Ru3Al2Si [Cmmm], (100) surface
functional: DFT-r2SCAN
surface energy: 2.33 J/m2

NaMnZnIn14As16 [#5], (10-1) slab
functional: DFT-r2SCAN
surface energy: 0.52 J/m2